DFT results

Compound	Space group	System	Functional	Remark	Shortest Ta–O separation, defect charge +5 [angstrom]	Shortest Ta–O separation, defect charge +4 [angstrom]	Shortest Ta–O separation, defect charge +3 [angstrom]
rhombohedral BaTiO3	R3m	interstitial Ta	DD-RSH-CAM	the guest may have taken a host atom's site; this charge state isn't settled	1.86	1.89	1.88